| Crystal | Symmetry | System | Method | Result | measured |
|---|---|---|---|---|---|
| aluminum phosphide (AlP) | P4_2/mnm, tetragonal | +3% (100) biaxial strain, out-of-plane dimension fixed | LDA | lowest optical phonon frequency at Γ (imaginary shown as negative) 62.32 1/cm; one-third of the trace of the high-frequency dielectric tensor 8.222; directionally averaged long-wavelength refractive index 2.867 | unstrained AlP (zincblende, F-43m): electronic permittivity = 7.6 (300 K), refractive index = 3 (300 K) |
| Sc2SeI4 | I4/mmm, tetragonal | - | PET-OMAD-S (machine-learned potential) | volume per atom 28.9 A^3/atom | - |
| GaFe | Pm-3m, cubic | cell parameters taken from FeAl | HSE06 | magnetization M 1.21 Bohr magnetons per atom | - |
| Zn2Cd2Be3S7 | R3m, rhombohedral | - | HLE16 | me* 0.45 m₀ | - |
| Hf4Nb4InSn | Cmmm | - | LDA | volume per atom 19.1 A^3/atom | - |
| PbMgF6 | R-3, rhombohedral | - | GW (G₀W₀@HSE06) | theoretical VBM–CBM gap 5.40 eV | - |
| Y2S | P4/nmm, tetragonal | - | LDA (VWN) | mean density of states in a window of roughly ±0.2 eV centred on EF 0.839 states/eV per atom | - |
| Ta2NbAu6Ga3 | Cmmm | - | r²SCAN | mean density of states in a window of roughly ±0.4 eV centred on EF 0.459 states/eV per atom; highest Gamma-point phonon wavenumber of the calculated cell 194.0 1/cm | - |